DFT results

[HSEsol] Al6Te3SeS2, freestanding sheet (remark: doubtful: it includes the strain energy of another functional's geometry): mixing energy relative to isostructural Al2TeSe and Al2TeS sheets = -2.100 meV per atom
[LDA] Al4Te2SeS, sheet (remark: doubtful: it includes the strain energy of another functional's geometry): mixing energy relative to isostructural Al2TeSe and Al2TeS sheets = -0.515 meV per atom